Task: estimate the LDA result for the YOs2Si2(100) surface in I4/mmm, #139 (8.2 Å thick layer).
Answer: work function Φ 4.76 eV

Q: What does r²SCAN give for the La6Co2Ni(11-20) surface in P-31m, #162 (10.3 Å thick layer)?
A: The work function Φ is 2.57 eV.

Q: What does r²SCAN give for ordered Hf0.5Zr2.5Cu5 in I4/mmm, #139?
A: The near-Fermi-level density of states (DOS, window half-width ≈ 0.4 eV) is 0.601 states/eV per atom and the excess enthalpy over a mechanical mixture of P4/mmm Zr3Cu5 and P4/mmm Hf3Cu5 is -1.795 meV per atom.

Q: What does v2-sregTM give for Ta3ReSe8 in Imm2, #44?
A: The near-Fermi-level density of states (DOS, window half-width ≈ 0.4 eV) is 0.378 states/eV per atom.

Q: What does PBEsol give for the (111) surface of YbSn3 in Pm-3m (5.3 Å film)?
A: The γ_surf is 0.64 J/m².

Q: What does HSE06 give for the RbCl2(100) surface in I4/mmm, #139 (4.5 Å thick layer)?
A: The γ_surf is 0.19 J/m².

Task: estimate the PBEsol result for the Ni2AuAgSn4(010) surface in C2/m, #12 (8.2 Å thick layer).
Answer: γ_surf 1.11 J/m²

Task: estimate the PBE0-1/3 result for the Te_S defect (site 4 of 4) in Hg2ZnS2Se in Cm, #8 (1 out of 12).
Answer: calculated largest eigenvalue gap in the neighborhood of the Fermi level 1.922 eV and calculated gap between the highest occupied and lowest unoccupied levels 1.922 eV

Task: estimate the optPBE-vdW result for YPd4Au3 in Pmma, #51.
Answer: near-Fermi-level density of states (DOS, window half-width ≈ 0.4 eV) 0.335 states/eV per atom

Q: What does SevenNet-l3i5 (machine-learned potential) give for LaRhPdSi2 in I-4m2, #119?
A: The Voigt–Reuss–Hill shear modulus is 38.50 GPa, the polycrystalline Young's modulus (Hill) is 104.7 GPa, the elastic stiffness coefficient c11 is 172.6 GPa, the elastic stiffness coefficient c12 is 93.46 GPa, the elastic stiffness coefficient c13 is 104.3 GPa and the elastic stiffness coefficient c33 is 170.4 GPa.

Q: What does PBEsol give for Cs3RbAg2PAs in Pm, #6 (remark: doubtful)?
A: The average electron effective mass is 0.41 m_0.

Q: What does vdW-DF2 give for a neutral P-on-Sb antisite (site 1 of 2) in In3P2Sb in P3m1 (48-atom cell, from the pure elements) (remark: doubtful: it includes the strain energy of another functional's geometry)?
A: The E_form is -1.20 eV.

Q: What does r²SCAN give for the neutral V_Al defect (site 7 of 8) in Ti3CuAl8 in Imm2, #44 (24-site supercell)?
A: The near-Fermi-level density of states (DOS, window half-width ≈ 0.4 eV) is 0.471 states/eV per atom.

Task: estimate the PBEsol+D3(BJ) result for KNa2GaH6 in Fm-3m.
Answer: formation energy 0.02 eV atom⁻¹

Q: What does PBEsol give for Ga substituting for Ge in Co6SiGe2 in P-62m (1 in 6)?
A: The near-Fermi-level density of states (DOS, window half-width ≈ 0.4 eV) is 1.267 states/eV per atom, the degree of spin polarisation around E_F is -51.02 %, the net spin magnetization integrated over the cell is 15.44 μ_B and the largest on-site spin moment is 0.980 μ_B.

Task: estimate the LDA result for Ag2RhCl6 in R-3, #148.
Answer: near-Fermi-level density of states (DOS, window half-width ≈ 0.2 eV) 1.116 states/eV per atom

Q: What does HSE06 give for Co8Al in I4/mmm, #139?
A: The near-Fermi-level density of states (DOS, window half-width ≈ 0.2 eV) is 0.374 states/eV per atom, the degree of spin polarisation around E_F is -40.59 % and the largest on-site spin moment is 1.877 μ_B.

Q: What does r²SCAN give for the Bi_Sb defect in ordered AlAs0.75Sb0.25 in I-42m, #121 (1 out of 4)?
A: The lattice parameter a is 5.818 angstrom, the c-axis length is 11.59 angstrom, the doped-site bond distance d_avg, averaged over the 4 nearest neighbours is 2.673 angstrom and the ΔV_atom/V_atom is 0.469 %.

Q: What does PBEsol give for Co2Cu5 in C2/m, #12?
A: The near-Fermi-level density of states (DOS, window half-width ≈ 0.2 eV) is 0.666 states/eV per atom, the degree of spin polarisation around E_F is -49.48 % and the largest on-site spin moment is 1.551 μ_B.

Task: estimate the SCAN result for Rb2PbO3 in Pnma, #62 (remark: doubtful: it includes the strain energy of another functional's geometry).
Answer: formation energy -1.38 eV atom⁻¹

Q: What does r²SCAN give for the Se_O defect (site 1 of 2) in La2CdZnAs2O2 in P-4m2, #115 (1 out of 16)?
A: The lattice parameter a is 4.199 angstrom, the c-axis length is 9.264 angstrom, the doped-site bond distance d_avg, averaged over the 4 nearest neighbours is 2.751 angstrom and the ΔV_atom/V_atom is 2.193 %.

Q: What does r²SCAN give for BaCaZnAs2 in Cmc21?
A: The formation energy is -1.20 eV atom⁻¹.

Q: What does OFR2 give for Fe5W3B8 in C2, #5?
A: The near-Fermi-level density of states (DOS, window half-width ≈ 0.4 eV) is 0.523 states/eV per atom, the degree of spin polarisation around E_F is -17.59 % and the largest on-site spin moment is 1.914 μ_B.

Task: estimate the mTASK result for magnesium hafnate in R-3, #148 (remark: doubtful).
Answer: harmonic average of the effective mass of holes over crystal directions 1.859 m_0